DFT results

Formula & Symmetry & System & Method & Remark & Result \\
\hline
Cd$_{2}$P$_{4}$SiSn & I$\bar{4}$ & Tm on the Cd site (Tm$_\text{Cd}$), Wyckoff position 2c at (0, 0.5, 0.25) & HSE06 & 4f levels left out & transition level above valence band (+1/0) 1.94 eV; transition level below conduction band (+1/0) 0.01 eV \\
Cu$_{2}$HfSTe$_{2}$ & C2/m & N on the Te site (N$_\text{Te}$), 4i position, fractional coordinates 0.07, 0, 0.79 & HSE06 & - & transition level above valence band (0/-1) 0.02 eV; transition level below conduction band (0/-1) 0.38 eV \\
alpha-N$_{4}$Si$_{3}$ & - & Ge on the Si site (Ge$_\text{Si}$), Wyckoff position 6c at (0.08, 0.51, 0) & r2SCAN with HSE06 band edges & - & transition level above valence band (0/-2) 4.95 eV; transition level below conduction band (0/-2) 1.18 eV \\
Bi$_{2}$Mg$_{2}$Sr & P$\bar{3}$m1 & Sr self-interstitial (Sr$_\text{i}$) & HSE06 & further charges may be stable & transition level above valence band (+2/+1) 1.11 eV; transition level below conduction band (+2/+1) 0.02 eV; transition level above valence band (+1/0) 1.13 eV; transition level below conduction band (+1/0) 0.00 eV \\